Computed values

Crystal & System & Functional & Remark & Adsorption-induced change in the spin magnetic moment of the ferromagnetic slab [μB per molecule] \\
\hline
pristine (111) facet of Ni & ordered monolayer of the carboxylic acid C13H26O2 (R-COOH → RCOO* + ½ H2, R = dodecyl), grafting density 5.5 molecules/nm², 2 per simulation cell & BEEF-vdW on rev-vdW-DF2 geometries & not checked against measurements; uncertain by about 0.2 μB & 0.2 \\